First-principles data

| Formula | Case | Method | Remark | Result |
|---|---|---|---|---|
| AlMe3 adsorbed on amorphous HfO2 with 6.7 OH per nm² | molecular adsorption, coverage 0.84 nm⁻² | RPA+rSE@PBEsol//r2SCAN+rVV10 | not checked against measurements; one small patch, and a learned potential made the glass; counts from the monomer, though the vapour can be largely dimers; a bond of the surface opens | E_slab+ads − E_slab − E_ads,free -1.64 eV |
| HNEt2 adsorbed on fluorinated α-Al2O3(0001), with 15.3 bridging F per nm² | molecular adsorption, coverage 0.73 nm⁻² | ωB97M-V//r2SCAN+rVV10 | not checked against measurements | E_slab+ads − E_slab − E_ads,free -0.45 eV |
| HCOOH adsorbed on hydroxylated monoclinic ZrO2(-111), with 4.5 bridging OH per nm² | coverage 0.75 per nm², intact | ωB97M-V//r2SCAN+rVV10 | not checked against measurements; at best metastable, as a reacted form is lower in r2SCAN+rVV10; a bond of the surface opens | E_slab+ads − E_slab − E_ads,free -1.19 eV |
| C2H2 adsorbed on Si(100)-(2×1), with one OH and one H on each dimer, and every OH on the same side of the row | coverage 0.85 per nm², intact | RPBE-D3//r2SCAN+rVV10 | not checked against measurements; at best metastable, as a reacted form is lower in r2SCAN+rVV10 | E_slab+ads − E_slab − E_ads,free -0.33 eV |
| atomic N adsorbed on β-Si3N4(0001) with 6.0 F and 6.0 NH per nm² | coverage of 0.67 nm⁻² | RPBE-D3//r2SCAN+rVV10 | not checked against measurements; a bond of the surface opens | E_slab+ads − E_slab − E_ads,free -1.48 eV; adsorption energy referenced to half a gas-phase N2 molecule 3.58 eV |
| SiMe2(NMe2)2 adsorbed on dried amorphous SiO2, with strained, exposed Si and 1.4 free OH per nm² | molecular adsorption, coverage 0.69 nm⁻² | RPBE-D3//r2SCAN+rVV10 | the same calculation in r2SCAN+rVV10 missed its lab check; one small patch, and a learned potential made the glass; the surface is metastable, as it has a lower form | E_slab+ads − E_slab − E_ads,free -1.68 eV |
| adsorbed SO2 on bare Cu(111) | molecular adsorption, coverage 1.14 nm⁻² | vdW-DF2 | the same calculation in r2SCAN+rVV10 missed its lab check | E_slab+ads − E_slab − E_ads,free -0.51 eV |
| B2H6 on Ru(0001) with one hcp-hollow O per four surface Ru atoms in a (2×2) arrangement | molecular adsorption, coverage 0.99 nm⁻² | vdW-DF2 | not checked against measurements; at best metastable, as a reacted form is lower in r2SCAN+rVV10 | E_slab+ads − E_slab − E_ads,free -0.47 eV |
| Ir(EtCp)(chd) adsorbed on Ir(111) precovered with 7.4 O per nm² | 1.61 nm² cell, chd: 1,3-cyclohexadiene | rev-vdW-DF2 | this method missed its lab check on clean surfaces; includes a transfer of charge that depends on the cell, and is probably overstated; an adsorbed state may be short-lived | chemisorption or physisorption energy (negative if bound) -1.19 eV |
| F* on N/Ti-terminated TiN(100) | - | RPBE//rev-vdW-DF2 | the same calculation in rev-vdW-DF2 missed its lab check | chemisorption or physisorption energy (negative if bound) -5.14 eV; energy of formation from HF(g) and H2(g) -1.46 eV |
| CH3Br on the (111) surface of molybdenum | - | RPBE//rev-vdW-DF2 | the same calculation in rev-vdW-DF2 missed its lab check | chemisorption or physisorption energy (negative if bound) -0.06 eV; E_form (ref. CH4(g), HBr(g), H2(g)) 0.78 eV |
| AlCl3 adsorbed on bare α-MoO3(010) | coverage 0.77 per nm², intact | RPBE-D3//r2SCAN+rVV10 | not checked against measurements; counts from the monomer, though the vapour can be largely dimers | E_slab+ads − E_slab − E_ads,free -0.83 eV |
| CH3CCH* on Hf/N-terminated HfN(100) | - | optB88-vdW//rev-vdW-DF2 | the same calculation in rev-vdW-DF2 missed its lab check; the program warned about an electronic state | chemisorption or physisorption energy (negative if bound) -1.84 eV; energy of formation from CH4(g) and H2(g) 2.93 eV |